First-principles data

At the RPBE//r2SCAN+rVV10 level, the reaction Si* + 2 GaCl3(g) → [2 Ga in Si's place, with 2 Cl adsorbed]* + SiCl4(g) at a top Si atom (originally bonded to 4 O) on a-SiO2, 1.4 free OH per square nanometre (1.45 nm² slab cell) (remark: not checked against measurements; a state may be metastable; another Si also takes a fifth neighbour, which the equation doesn't show; one patch of a glass that a learned potential made; the site is in a strained three-membered ring; the surface is metastable, as it has a lower form) shows a reaction energy of the conversion of 0.94 eV. According to rev-vdW-DF2//r2SCAN+rVV10, the reaction Sc* + TaCl5(g) → [1 Ta in Sc's place, with 2 Cl adsorbed]* + ScCl3(g) at a top Sc atom (originally bonded to 5 O) on clean (111) surface of bixbyite Sc2O3 (1.67 nm² slab cell) (remark: not checked against measurements) has a reaction energy of the conversion of -3.03 eV. According to rev-vdW-DF2//r2SCAN+rVV10, the reaction Co* + Ga(CH3)3(g) → [1 Ga in Co's place, with 1 CH3 adsorbed]* + Co(CH3)2(g) at a top Co atom (originally bonded to 5 O) on clean CoO(100) slab (1.42 nm² slab cell) (remark: not checked against measurements; its electronic state is in doubt) has a reaction energy of the conversion of 1.32 eV. According to rev-vdW-DF2//r2SCAN+rVV10, the reaction Fe* + SiF4(g) → [1 Si in Fe's place, with 1 F adsorbed]* + FeF3(g) at a top Fe atom (originally bonded to 5 O) on bare α-Fe2O3(01-12) (1.35 nm² cell) (remark: not checked against measurements; a state may be metastable) has a reaction energy of the conversion of 2.62 eV.